## amorphous InGaZnO4 of low density (5.53 g/cm³), In atom (bonded to 6 O; 3.59 Å from the defect) at an O vacancy holding one H (charge -1; as H on metal; the missing O was bonded to 3 In and 1 Ga; nearest metals Zn at 1.4 Å, In at 1.8 Å, In at 2.3 Å, Ga at 3.0 Å and Ga at 3.5 Å)
HSE06 on r²SCAN geometries results
remark: such values missed their lab check, which had only other elements; a learned potential made the glass; metals trap two of the electrons, and in HSE06 such forms are almost never as stable as charge +1; includes a lasting rearrangement of the glass
quadrupole coupling C_Q of ¹¹⁵In: -131 MHz